wurtzite AlN with Y on 8.33% of the cation sites, (0001) film at +3% biaxial strain, one quasi-random Al44Y4N48 cell, uniform polarization reversal through the layered hexagonal structure by DFT-PBEsol => spontaneous polarization Ps (half the switched charge along c) 109.8 μC cm⁻²
polar orthorhombic (Pca21) Hf0.5Zr0.5O2, (101) film at +1% biaxial strain, one quasi-random Hf16Zr16O64 cell, uniform polarization reversal with the polar and spacer layers swapping roles by DFT (LDA) (remark: not checked against measurements) => spontaneous polarization Ps (half the switched charge along c) 54.2 μC cm⁻²
wurtzite Al₀.₆₇Sc₀.₃₃N carrying Zn on the cation sublattice at 8.33% site occupancy and O on the anion sublattice at 8.33% site occupancy, zero external stress, single Al₂₈Sc₁₆Zn₄N₄₄O₄ SQS cell, concerted ferroelectric switching via layered hexagonal geometry by DFT (LDA) => spontaneous polarization Ps (half the switched charge along c) 97.9 μC cm⁻²
wurtzite GaN containing 33.3 at.% gadolinium relative to total cations, biaxially strained (-2%) (0001) film, single Ga₃₂Gd₁₆N₄₈ SQS, coherent polarization reversal through the layered hexagonal phase by DFT (r2SCAN) => spontaneous polarization Ps (half the switched charge along c) 117.0 μC cm⁻²
Ga-Y co-doped wurtzite AlN with 12.5% Ga and 12.5% Y on the cation sites, zero external stress, single Al₃₆Ga₆Y₆N₄₈ SQS cell, concerted ferroelectric switching via layered hexagonal geometry by r2SCAN+rVV10 => spontaneous polarization Ps (half the switched charge along c) 125.0 μC cm⁻², mean anion displacement between the two polarization states, relative to the cations 1.182 Å, effective charge per anion over the polarisation reversal path -2.98 e
wz-ZnO with Ga and compensating vacancies on 8.33% and 4.17% of the cation lattice sites, respectively, zero external stress, single Zn₄₂Ga₄O₄₈ SQS cell, concerted ferroelectric switching via layered hexagonal geometry by r2SCAN+rVV10 => spontaneous polarization Ps (half the switched charge along c) 84.3 μC cm⁻², mean anion displacement between the two polarization states, relative to the cations 1.228 Å, effective charge per anion over the polarisation reversal path -2.00 e